DFT results

gaseous SnPhCl3 (name: trichloro(phenyl)tin) was studied in binary-encounter-Bethe (BEB) theory on Hartree-Fock orbitals with an ωB97M-V threshold (remark: not checked against measurements), where its Maxwellian electron-impact ionization rate coefficient at T_e = 2 eV equals 4.6e-16 m³/s, its Maxwellian electron-impact ionization rate coefficient at T_e = 3 eV equals 4.1e-15 m³/s, its Maxwellian electron-impact ionization rate coefficient at T_e = 5 eV equals 2.9e-14 m³/s and its Maxwellian electron-impact ionization rate coefficient at T_e = 10 eV equals 1.6e-13 m³/s.

polar orthorhombic (Pca21) HfO2 with Si on 6.25% of the cation sites ((111) film at +1% biaxial strain, one quasi-random Hf30Si2O64 cell, single domain, axis 1 the long one and 3 along the polarization as counted from fluorite) was studied in DFT (LDA) (remark: not checked against measurements), where its d33,f along the film normal equals -0.64 pm/V.

the splitting of a free TeI3 molecule into neutral TeI2 and I fragments was studied in B2GP-PLYP-D3(BJ)//ωB97X-D3(BJ) (remark: not checked against measurements), where its dissociation energy at 0 K equals 0.65 eV.

Ni incorporated on the Si sublattice in 4H-carborundum (4H structure, spin-1 center with net charge -2, h site of the Si sublattice, roughly C_3v symmetry) was studied in r²SCAN on HSE06 geometries, where its total carbon spin population equals 0.51 electrons, its total nickel spin population equals 1.37 electrons and its total silicon spin population equals 0.12 electrons.

Within ωB97M-V//ωB97X-D3(BJ), gaseous Me2O (name: dimethyl ether) is found to have an O 2p contribution to the orbital from which the electron is removed in vertical ionisation of 70 %, a H 1s contribution to the orbital from which the electron is removed in vertical ionisation of 22 %, a C 2p contribution to the orbital from which the electron is removed in vertical ionisation of 7 % and an rms radius of the hole orbital for vertical ionization of 1.4 Å.

atomic N adsorbed on Ni-terminated δ-Ni2Si(100) (axes b < a < c) was studied in optB88-vdW//rev-vdW-DF2 (remark: the same calculation in rev-vdW-DF2 missed its lab check), where its ΔE_form (ref. NH3(g) and H2(g)) equals 0.90 eV.

Within r²SCAN-D4//ωB97X-D3(BJ), the gas-phase dissociative ionization e⁻ + TiCp(OMe)3 → Ti(OMe)3⁺ + Cp + 2 e⁻ (remark: not checked against measurements) is found to have a 0 K thermochemical threshold energy of 9.48 eV.

the isolated neutral Mn–Ge diatomic system (unrestricted formalism, lowest electronic state obtained) was studied in scalar-relativistic MP2 (remark: unlike r2SCAN's), where its N_α − N_β at R = 1.2 Å equals 1.

Within ωB97X-D3(BJ), the gas-phase ligand-exchange reaction SnCl4 + SiH2I2 → SnCl3I + SiH2ClI is found to have a d(Sn–I) of the new bond in the first product of 2.59 Å, a first-product Mayer bond order for the newly created Sn–I bond of 1.11, a Hirshfeld charge of Sn in the first product of 0.49 e, a d(Si–Cl) of the new bond in the second product of 2.04 Å, a Mayer bond order of the new Si-Cl bond in the second product of 1.18 and a Hirshfeld atomic charge of Si in the second reaction product of 0.30 e.

gaseous S(NH2)2 was studied in PBE0-D3(BJ), where its dipole moment equals 3.08 D, its HOMO eigenvalue equals -6.58 eV, its calculated ΔE_HOMO-LUMO equals 6.14 eV, its zero-point vibrational energy (ZPVE) equals 142.4 kJ/mol, its S° at T = 298 K equals 270 J/(mol K) and its harmonic frequency of the strongest IR band equals 485 cm⁻¹.

The Ta_Cu-H_i pair in copper [No. 225] (108-atom host supercell) was studied in PBEsol on rescaled r²SCAN geometries (remark: not checked against measurements; only an order of magnitude, with no vibrational entropy), where its base-10 logarithm of the mass-action constant for pair formation at 100 °C (dilute solution, concentrations per host atom) equals 1.8 and its base-10 logarithm of the mass-action constant for pair formation at 400 °C (dilute solution, concentrations per host atom) equals 1.7.

KNbO3 perovskite ((001) film at +3% biaxial strain, space group Amm2) was studied in DFT (LDA) (remark: not checked against measurements), where its elastic strain energy relative to the stress-free state equals 70.5 meV per formula unit and its average in-plane normal stress (positive in tension) equals 5.7 GPa.

the reaction Al(CH3CH(CH2)CH3)2(CH2CHCH2)* → Al(CH3CH(CH2)CH3)2* + CH2CHCH2* on Al/Co-terminated CoAl(110) was studied in harmonic transition-state theory on optB88-vdW//rev-vdW-DF2 (remark: the same calculation in rev-vdW-DF2 missed its lab check on barriers; a bond is so stretched that an adsorbate may be little more than its pieces; the program warned about an electronic state; no saddle, as the path falls straight to the products), where its base-10 logarithm of the forward reaction rate constant in s⁻¹ at 200 °C equals 12.4, its base-10 logarithm of the forward reaction rate constant in s⁻¹ at 300 °C equals 12.5 and its base-10 logarithm of the forward reaction rate constant in s⁻¹ at 400 °C equals 12.6.

Within r²SCAN+rVV10, P21/c Hf0.5Zr0.5O2 with 6.25% of the cations replaced by Be, charge-balanced by O vacancies at 3.12% site concentration (unstressed, disorder represented by a single Hf15Zr15Be2O62 quasirandom cell) is found to have an average clamped static dielectric constant of 17.0, a lowest principal static dielectric constant at constant strain of 14.6, an intermediate principal value of the clamped static dielectric tensor of 17.6 and a largest principal static relative permittivity ε^S of 18.8.

gaseous GeCl2(PH3) (name: dichloro(phosphine)germanium) was studied in ωB97M-V//ωB97X-D3(BJ), where its Ge 4p component of the MO hosting the attached electron after dissociation of the anion equals 80 %, its Cl 3p component of the MO hosting the attached electron after dissociation of the anion equals 11 % and its rms radius of the added electron's orbital after fragmentation of the anion equals 2.0 Å.

A surface Rh atom (bonded to 9 Rh, and to Cl of the adsorbate; level with the adsorbate-free surface's top heavy atom; one of 3 alike) beside reacted SiMe3Cl (split into C2H6Si (on Rh), CH3 (on Rh) and Cl (on Rh)) on clean Rh(111) surface (θ = 1.01 nm⁻²) was studied in r²SCAN+rVV10 (remark: other products may be lower), where its lower end of the Rh–Rh bond-length range equals 2.66 Å, its longest Rh–Rh bond length equals 2.71 Å and its Rh–Cl bond length to the adsorbate equals 2.45 Å.